O vacancy near the SiO2/4H-SiC(1-100) interface, 0.4 Å into the amorphous SiO2 from interface 1, at a site bonded to 2 Si by DFT-HSE06 (remark: one site in one model; its rebonding leaves an atom further out short of a bond; involves a charge that breaks a bond of the interface's own; this method missed its lab check) => 0/-1 CTL referenced to the 4H-SiC VBM 2.73 eV, E_C − E(0/-1) for 4H-SiC 0.40 eV, (0/-1) charge transition level above the a-SiO2 VBM 4.89 eV, trap depth below the conduction band of amorphous SiO2, 0/-1 transition 2.58 eV